DFT results

SiO<sub>2</sub>/Si(001) (model 2), O atom (bonded to 2 Si at 1.62 to 1.64 Å with an angle of 138°; 2.7 Å from the defect's centre; 0.5 Å into the Si from the interface) at interstitial H (charge +1; 2.5 Å into the Si from the interface) in a stack
functional: PBEsol ΔSCF on HSE06 geometries
remark: atoms' shifts narrowly missed their lab check; one small model of the interface; includes this model's interface dipole
ΔBE(O 1s) vs. the interior mean of defect-free amorphous SiO<sub>2</sub>: -0.71 eV
oxygen 1s chemical shift excluding final-state screening, referred to the average photoemission line inside the amorphous SiO<sub>2</sub> film without the defect: 0.67 eV
final-state relaxation component of the oxygen 1s photoemission shift from the average line inside the amorphous SiO<sub>2</sub> before the defect is introduced: -1.38 eV

amorphous SiO<sub>2</sub> with an orthorhombic Hf<sub>0.5</sub>Zr<sub>0.5</sub>O<sub>2</sub>(100) overlayer, O atom (bonded to 2 Zr at 2.03 to 2.09 Å and 1 Hf at 2.23 Å; 2.2 Å from the defect's centre; 2.8 Å into the orthorhombic Hf0.5Zr0.5O2 from the interface) at an O vacancy (charge +2; 1.8 Å into the orthorhombic Hf0.5Zr0.5O2 from the interface) in a stack
functional: r²SCAN ΔSCF on HSE06 geometries
remark: atoms' shifts narrowly missed their lab check; one small model of the interface; the alloy is an ordered stand-in
core-level O 1s binding-energy shift (relative to the mean line inside the orthorhombic Hf0.5Zr0.5O2 without the defect): 0.30 eV

HfO<sub>2</sub> on In<sub>2</sub>O<sub>3</sub> (both amorphous), O atom (bonded to 3 In at 2.05 to 2.12 Å; 4.1 Å into the amorphous In2O3 from the interface) in a stack
functional: r²SCAN ΔSCF on HSE06 geometries
remark: atoms' shifts narrowly missed their lab check; one small model of the interface
oxygen 1s binding energy minus its average over the interior of the amorphous In<sub>2</sub>O<sub>3</sub> layer: -0.80 eV

a-InGaZnO<sub>4</sub> (cooling rate 3 K/ps), O atom (neighbours Ga at 1.80 Å (which has 4 O), Zn at 1.92 Å (4 O), In at 2.09 Å (6 O)), no defects, quench #2
functional: r²SCAN ΔSCF
remark: not checked against measurements; a learned potential made the glass
O 1s core-level binding energy shift relative to the O average in the defect-free film: -0.12 eV

α-quartz SiO<sub>2</sub>, zirconium-for-silicon substitution (ZrSi), charge 0, atom: O with 2 Si at 1.62 to 1.63 Å, 3.4 Å from the defect
functional: PBEsol ΔSCF on r²SCAN geometries
remark: such values missed their lab check
O 1s core-level shift relative to the perfect crystal: 0.09 eV

monoclinic HfO<sub>2</sub>(010) film with W(110) top and bottom electrodes and 5.6 × 10¹⁴ cm⁻² of extra oxygen, added O atom (bonded to 1 Hf at 2.00 Å and 2 W at 2.03 to 2.09 Å; 1.5 Å into the monoclinic HfO2(010) from the electrode's outer plane) at interstitial O (1.5 Å into the monoclinic HfO2(010) from the electrode's outer plane) in a stack
functional: r²SCAN ΔSCF
remark: atoms' shifts narrowly missed their lab check; one small model of the interface; the shift's zero is unsure by a few tenths of an eV
O 1s CLS vs. the average BE 3–5.5 Å from the metal in defect-free m-HfO<sub>2</sub>(010): -0.74 eV

a-InGaZnO (In:Ga:Zn = 1:3:6), O atom (of a hydroxyl; neighbours Ga at 1.86 Å (which has 4 O), Zn at 1.91 Å (4 O); H at 1.005 Å; 1.0 Å from the defect) at interstitial H (charge +1; as a hydroxyl; nearest metals Zn at 2.4 Å, Ga at 2.5 Å, Zn at 2.6 Å, Zn at 2.8 Å and Zn at 2.9 Å)
functional: r²SCAN ΔSCF
remark: a learned potential made the glass; without the cell's charged background, about 0.2 eV higher per unit of positive charge
O 1s core-level binding energy shift relative to the O average in the defect-free film: 1.42 eV

a-InGaZnO (In:Ga:Zn = 1:4:1), O atom (neighbours Ga at 1.83 Å (which has 4 O), Ga at 1.92 Å (4 O), Ga at 2.15 Å (5 O)), no defects, quench #2
functional: LAK ΔSCF on r²SCAN geometries
remark: not checked against measurements; a learned potential made the glass
O 1s core-level binding energy shift relative to the O average in the defect-free film: 0.13 eV

HfO<sub>2</sub> on Al<sub>2</sub>O<sub>3</sub> (both amorphous), O atom (bonded to 1 Al at 1.80 Å and 2 Hf at 2.01 to 2.27 Å; 4.9 Å from the defect's centre; 1.6 Å into the amorphous HfO2 from the interface) at an O vacancy (charge 0; 1.0 Å into the amorphous Al2O3 from the interface) in a stack
functional: PBEsol ΔSCF on HSE06 geometries
remark: atoms' shifts narrowly missed their lab check; one small model of the interface
ΔBE(O 1s) vs. the interior mean of defect-free amorphous HfO<sub>2</sub>: 0.03 eV
oxygen 1s chemical shift excluding final-state screening, referred to the average photoemission line inside the amorphous HfO<sub>2</sub> film without the defect: -0.19 eV
final-state relaxation component of the oxygen 1s photoemission shift from the average line inside the amorphous HfO<sub>2</sub> before the defect is introduced: 0.22 eV

monoclinic HfO<sub>2</sub>, nitrogen interstitial defect (N<sub>i</sub>), charge +1, atom: O with 1 N at 1.47 Å and 3 Hf at 2.13 to 2.36 Å, 1.5 Å from the defect
functional: r²SCAN ΔSCF
remark: such values missed their lab check
ΔE<sub>B</sub>(O 1s) relative to the same site in the perfect lattice: 2.39 eV
O 1s core-level shift with respect to the site-averaged pristine bulk value: 2.15 eV
initial-state component of the oxygen 1s XPS chemical shift, referenced to the same crystallographic site in the defect-free host: 2.41 eV
final-state contribution to the O 1s core-level shift relative to the same site in the perfect crystal: -0.02 eV

HfZrO4 in Pc, vacancy of Hf next to interstitial H, polar orthorhombic phase, Hf and Zr in alternate (001) planes, charge -3, atom: O with 2 Zr at 2.04 to 2.16 Å and 1 Hf at 2.07 Å, 2.4 Å from the defect
functional: r²SCAN ΔSCF
remark: such values missed their lab check
ΔE<sub>B</sub>(O 1s) relative to the same site in the perfect lattice: -1.15 eV
O 1s core-level shift with respect to the site-averaged pristine bulk value: -0.92 eV
initial-state component of the oxygen 1s XPS chemical shift, referenced to the same crystallographic site in the defect-free host: -1.10 eV
final-state contribution to the O 1s core-level shift relative to the same site in the perfect crystal: -0.05 eV

p(2×2) asymmetric-dimer reconstruction of clean Si(100), O atom (bonded to H and C) of intact adsorbed HCOOH, adsorption density 0.85 nm⁻²
functional: HSE06 ΔSCF on r²SCAN+rVV10 geometries
remark: not checked against measurements; at best metastable, as a reacted form is lower
binding-energy shift ΔE<sub>b</sub> of the O 1s photoemission peak, taking O attached to both H and C in gas-phase HCOOH as zero: -3.69 eV

alpha-Al<sub>2</sub>O<sub>3</sub>, antimony-for-aluminum substitution (SbAl), charge 0, atom: O with 3 Al at 1.86 to 1.98 Å and 1 Sb at 2.25 Å, 2.2 Å from the defect
functional: HSE06 ΔSCF on r²SCAN geometries
remark: such values missed their lab check
O 1s core-level shift relative to the perfect crystal: -0.29 eV

clean (100) surface of TiN, O atom (bonded to C and Si, and to Ti of the surface) of intact adsorbed SiMe3(OEt), adsorption density 0.86 nm⁻²
functional: r²SCAN ΔSCF on r²SCAN+rVV10 geometries
remark: not checked against measurements; the hole is probably overscreened in this small cell
core-level O 1s binding-energy shift (relative to O bonded to C and Si in gaseous SiMe3(OEt), after adding the adsorbate-free surface's work function): -0.56 eV
final-state (screening) part of the O 1s shift (relative to O bonded to C and Si in gaseous SiMe3(OEt), after adding the adsorbate-free surface's work function): -1.95 eV

wurtzite ZnO, tin-tin pair (SnZn–SnZn), charge +2, atom: O with 1 Sn at 2.02 Å and 3 Zn at 2.06 to 2.07 Å, 2.0 Å from the defect
functional: r²SCAN ΔSCF
remark: such values missed their lab check
O 1s core-level shift relative to the perfect crystal: 1.39 eV
initial-state component of the oxygen 1s XPS chemical shift, referenced to the defect-free host: 1.58 eV
final-state contribution to the O 1s core-level shift relative to the perfect crystal: -0.19 eV

amorphous Al2O3 on monolayer MoS2, O atom (bonded to 1 S at 1.53 Å and 1 Al at 1.87 Å with an angle of 149°; 0.0 Å from the defect's centre; 0.2 Å into the amorphous Al2O3 from the interface) at an O dangling bond (backed by one Al) (charge +1; 0.2 Å into the amorphous Al2O3 from the interface) in a stack
functional: r²SCAN ΔSCF on HSE06+D3(BJ) geometries
remark: atoms' shifts narrowly missed their lab check; one small model of the interface; atoms move off their sites
O 1s CLS vs. the same atom with the defect absent: 0.86 eV

HfO<sub>2</sub> on SiO<sub>2</sub> (both amorphous), O atom (bonded to 1 H at 0.96 Å, 1 Si at 1.71 Å and 1 Hf at 2.24 Å; bonded to the added H; 1.8 Å into the amorphous SiO2 from the interface) at interstitial H (charge +1; 2.3 Å into the amorphous SiO2 from the interface) in a stack
functional: PBEsol ΔSCF on HSE06 geometries
remark: atoms' shifts narrowly missed their lab check; one small model of the interface; includes a wider rearrangement of the stack; atoms move off their sites
O 1s CLS vs. the same atom with the defect absent: 1.32 eV
contribution of initial-state effects to the oxygen 1s XPS shift compared with the same atom without the defect: 0.76 eV
final-state contribution to the O 1s core-level shift relative to the same atom without the defect: 0.56 eV

a-InGaZnO (In:Ga:Zn = 4:2:3), O atom (neighbours In at 2.07 Å (which has 6 O), In at 2.08 Å (5 O), In at 2.19 Å (3 O); 3.32 Å from the defect) at an O vacancy holding one H (charge -1; as H on metal; the missing O was bonded to 3 In; nearest metals In at 1.4 Å, In at 2.1 Å, In at 2.3 Å, Zn at 2.9 Å and Zn at 3.3 Å)
functional: r²SCAN ΔSCF
remark: not checked against measurements; a learned potential made the glass; it may ionize in a larger cell; metals trap two of the electrons, and in HSE06 such forms are almost never as stable as charge +1; without the cell's charged background, about 0.2 eV higher per unit of positive charge
O 1s core-level binding energy shift relative to the O average in the defect-free film: -0.86 eV

pristine Mo(110), O atom (bonded to C, and to 3 Mo of the surface) of intact adsorbed EtCOOH, adsorption density 0.89 nm⁻²
functional: PBEsol ΔSCF on r²SCAN+rVV10 geometries
remark: not checked against measurements
core-level O 1s binding-energy shift (relative to O bonded to C in gaseous EtCOOH, after adding the adsorbate-free surface's work function): -1.40 eV

HfO<sub>2</sub>/SiO<sub>2</sub> (IL)/Si(110), O atom (bonded to 3 Hf at 1.98 to 2.15 Å; 4.3 Å into the amorphous HfO2 from the SiO2/HfO2 interface nearest the channel's upper face) in a stack
functional: HSE06 ΔSCF
remark: atoms' shifts narrowly missed their lab check; one small model of the interface; includes this model's interface dipole
O 1s core-level shift (CLS) from the average BE inside the amorphous SiO<sub>2</sub> covering the channel's upper face: -2.17 eV

a-InGaZnO (In:Ga:Zn = 3:1:2), O atom (neighbours Ga at 1.83 Å (which has 4 O), Zn at 1.98 Å (4 O), In at 2.16 Å (5 O), In at 2.57 Å (5 O); 3.87 Å from the defect) at an O vacancy (charge +2; the missing O was bonded to 3 In and 1 Zn; nearest metals Zn at 1.9 Å, In at 2.3 Å, In at 2.4 Å, In at 2.6 Å and In at 3.4 Å)
functional: HSE06 ΔSCF on r²SCAN geometries
remark: not checked against measurements; a learned potential made the glass; includes a lasting rearrangement of the glass; without the cell's charged background, about 0.2 eV higher per unit of positive charge
O 1s core-level binding energy shift relative to the O average in the defect-free film: 0.45 eV

a-InGaZnO (In:Ga:Zn = 4:1:1), O atom (neighbours Zn at 1.94 Å (which has 5 O), In at 2.10 Å (6 O), In at 2.19 Å (6 O), In at 2.27 Å (6 O)), no defects, quench #4
functional: r²SCAN ΔSCF
remark: not checked against measurements; a learned potential made the glass
O 1s core-level binding energy shift relative to the O average in the defect-free film: -0.38 eV

β-Si<sub>3</sub>N<sub>4</sub> in #176, oxygen-aluminum pair (ON–AlSi), charge 0, on the N site with 3 Si at 1.73 Å, atom: O with 2 Si at 1.74 Å and 1 Al at 1.89 Å, part of the defect
functional: PBEsol ΔSCF on r²SCAN geometries
remark: such values missed their lab check
O 1s core-level binding energy shift relative to substitutional O on the N site in charge state +1: -0.92 eV

c-In<sub>2</sub>O<sub>3</sub>, sulfur-for-oxygen substitution (SO), charge +2, atom: O with 1 S at 1.68 Å and 2 In at 2.27 to 2.29 Å, 1.7 Å from the defect
functional: HSE06 ΔSCF on r²SCAN geometries
remark: such values missed their lab check
O 1s core-level shift relative to the perfect crystal: 2.70 eV

amorphous In-Ga oxide (In:Ga = 2:1), O atom (neighbours Ga at 1.84 Å (which has 4 O), In at 2.13 Å (5 O), In at 2.23 Å (5 O); 2.42 Å from the defect) at interstitial H (charge -1; as H on metal; nearest metals In at 1.9 Å, In at 2.0 Å, In at 2.4 Å, Ga at 2.7 Å and Ga at 3.2 Å)
functional: HSE06 ΔSCF on r²SCAN geometries
remark: not checked against measurements; a learned potential made the glass; usually not the lowest form at this charge; without the cell's charged background, about 0.2 eV higher per unit of positive charge
O 1s core-level binding energy shift relative to the O average in the defect-free film: -0.91 eV

a-SiO<sub>2</sub>/β-Ga<sub>2</sub>O<sub>3</sub>(-201), O atom (bonded to 1 Si at 1.64 Å and 2 Ga at 2.04 to 2.08 Å; 1.3 Å into the β-Ga2O3 from the interface) in a stack
functional: HSE06 ΔSCF
remark: atoms' shifts narrowly missed their lab check; one small model of the interface
O 1s CLS vs. the average BE in the β-Ga<sub>2</sub>O<sub>3</sub> interior: 0.73 eV

In<sub>2</sub>O<sub>3</sub>(001) (bixbyite, Ia-3) with an amorphous Al<sub>2</sub>O<sub>3</sub> overlayer, O atom (bonded to 2 Al at 1.77 to 1.79 Å and 2 In at 2.23 to 2.46 Å; 4.4 Å from the defect's centre; at the interface) at an O vacancy (charge +2; 1.2 Å into the amorphous Al2O3 from the interface) in a stack
functional: HSE06 ΔSCF
remark: atoms' shifts narrowly missed their lab check; one small model of the interface; not converged with the cell's size
O 1s CLS vs. the same atom with the defect absent: 1.79 eV

a-InGaZnO (In:Ga:Zn = 2:2:1), O atom (of a hydroxyl; neighbours Ga at 1.89 Å (which has 4 O), In at 2.17 Å (6 O); H at 0.994 Å; 0.99 Å from the defect) at interstitial H (charge +1; as a hydroxyl; nearest metals Ga at 2.4 Å, In at 2.5 Å, Ga at 2.7 Å, Ga at 2.8 Å and In at 3.2 Å)
functional: r²SCAN ΔSCF
remark: a learned potential made the glass; without the cell's charged background, about 0.2 eV higher per unit of positive charge
O 1s core-level binding energy shift relative to the O average in the defect-free film: 1.01 eV

Si2N2O in Cmc21, Al on Si's site next to interstitial H, charge 0, atom: O with 1 Si at 1.59 Å and 1 Al at 1.70 Å, 1.7 Å from the defect
functional: r²SCAN ΔSCF
remark: such values missed their lab check
O 1s core-level shift relative to the perfect crystal: -0.94 eV
initial-state component of the oxygen 1s XPS chemical shift, referenced to the defect-free host: -0.93 eV
final-state contribution to the O 1s core-level shift relative to the perfect crystal: -0.01 eV

O-covered Ir(111) (0.25 ML, fcc sites, 2×2), O atom (in O2; bonded to O, and to 2 Ir of the surface) of reacted O3 (split into O2 (on Ir) and O (on Ir)), adsorption density 0.98 nm⁻²
functional: RPBE ΔSCF on r²SCAN+rVV10 geometries
remark: not checked against measurements; other products may be lower
ΔBE(O 1s) relative to O-bonded O in O<sub>3</sub> gas, after adding the adsorbate-free surface work function Φ: -4.76 eV

atomistic model 3 of SiO<sub>2</sub> on the basal planes of 4H-SiC, O atom (bonded to 2 Si at 1.65 to 1.67 Å with an angle of 136°; 1.0 Å into the amorphous SiO2 from the interface at the Si face (0001) of 4H-SiC) in a stack
functional: PBEsol ΔSCF on HSE06 geometries
remark: atoms' shifts narrowly missed their lab check; one small model of the interface
oxygen 1s binding energy minus its average over the interior of the amorphous SiO<sub>2</sub> layer: -0.79 eV
initial-state shift ΔE<sub>B</sub> of the O 1s level relative to its mean in the interior of the amorphous SiO<sub>2</sub>: 0.00 eV
final-state screening component of the O 1s XPS shift from the mean line in the bulk-like region of the amorphous SiO<sub>2</sub>: -0.79 eV

amorphous In-Zn oxide (In:Zn = 1:3), O atom (neighbours Zn at 1.89 Å (which has 4 O), Zn at 1.93 Å (4 O), Zn at 1.95 Å (4 O), Zn at 1.96 Å (4 O)), defect-free, quenched sample 4
functional: HSE06 ΔSCF on r²SCAN geometries
remark: not checked against measurements; a learned potential made the glass
O 1s core-level binding energy shift relative to the O average in the defect-free film: -0.07 eV